Calculated properties

[a collision-limit estimate on ωB97M-V//PBE0-D3(BJ)] gas-phase reaction SiMe3(dmae) → SiMe3 + dmae, dmae: 2-dimethylaminoethoxo (remark: not checked against measurements): log10 of the upper-bound first-order rate constant (s⁻¹) in the high-pressure limit at 200 °C = -34.4, log10 of the upper-bound first-order rate constant (s⁻¹) in the high-pressure limit at 300 °C = -24.9, log10 of the upper-bound first-order rate constant (s⁻¹) in the high-pressure limit at 400 °C = -18.1
[a collision-limit estimate on PBE0-D3(BJ)] gas-phase reaction Ir(dmamp)3 → Ir(dmamp)2 + dmamp, dmamp: 1-dimethylamino-2-methyl-2-propoxo (remark: not checked against measurements; the functionals disagree widely): log10 of the upper-bound first-order rate constant (s⁻¹) in the high-pressure limit at 200 °C = 3.1, log10 of the upper-bound first-order rate constant (s⁻¹) in the high-pressure limit at 300 °C = 6.6, log10 of the upper-bound first-order rate constant (s⁻¹) in the high-pressure limit at 400 °C = 8.9
[a collision-limit estimate on ωB97M(2)//PBE0-D3(BJ)] the gas-phase reaction MgCl(OEt) → MgCl + OEt (remark: not checked against measurements): log10 of the upper-bound first-order rate constant (s⁻¹) in the high-pressure limit at 200 °C = -23.6, log10 of the upper-bound first-order rate constant (s⁻¹) in the high-pressure limit at 300 °C = -16.3, log10 of the upper-bound first-order rate constant (s⁻¹) in the high-pressure limit at 400 °C = -11.1
[a collision-limit estimate on PBE0-D3(BJ)] gas-phase reaction Fe(CO)4(PH3) → Fe(CO)3(PH3) + CO (remark: not checked against measurements; a ground state's spin is unsure): log10 of the upper-bound first-order rate constant (s⁻¹) in the high-pressure limit at 200 °C = 2.9, log10 of the upper-bound first-order rate constant (s⁻¹) in the high-pressure limit at 300 °C = 5.9, log10 of the upper-bound first-order rate constant (s⁻¹) in the high-pressure limit at 400 °C = 8.0
[a collision-limit estimate on PBE0-D3(BJ)] gas-phase reaction TeH(tBu) → TeH + tBu (remark: not checked against measurements; spin-orbit coupling is treated only roughly): log10 of the upper-bound first-order rate constant (s⁻¹) in the high-pressure limit at 200 °C = -2.3, log10 of the upper-bound first-order rate constant (s⁻¹) in the high-pressure limit at 300 °C = 1.2, log10 of the upper-bound first-order rate constant (s⁻¹) in the high-pressure limit at 400 °C = 3.7
[a collision-limit estimate on ωB97M(2)//PBE0-D3(BJ)] gas-phase reaction ZnMe(CH2tBu) → ZnMe + CH2tBu (remark: not checked against measurements): log10 of the upper-bound first-order rate constant (s⁻¹) in the high-pressure limit at 200 °C = -14.6, log10 of the upper-bound first-order rate constant (s⁻¹) in the high-pressure limit at 300 °C = -8.7, log10 of the upper-bound first-order rate constant (s⁻¹) in the high-pressure limit at 400 °C = -4.6
[a collision-limit estimate on ωB97M-V//PBE0-D3(BJ)] gas-phase reaction Y(iPrCp)3 → Y(iPrCp)2 + iPrCp (remark: not checked against measurements): log10 of the upper-bound first-order rate constant (s⁻¹) in the high-pressure limit at 200 °C = -23.8, log10 of the upper-bound first-order rate constant (s⁻¹) in the high-pressure limit at 300 °C = -15.9, log10 of the upper-bound first-order rate constant (s⁻¹) in the high-pressure limit at 400 °C = -10.3
[a collision-limit estimate on ωB97M(2)//PBE0-D3(BJ)] gas-phase reaction Al(NMe2)2(OiPr) → Al(NMe2)(OiPr) + NMe2 (remark: not checked against measurements): log10 of the upper-bound first-order rate constant (s⁻¹) in the high-pressure limit at 200 °C = -22.1, log10 of the upper-bound first-order rate constant (s⁻¹) in the high-pressure limit at 300 °C = -14.8, log10 of the upper-bound first-order rate constant (s⁻¹) in the high-pressure limit at 400 °C = -9.6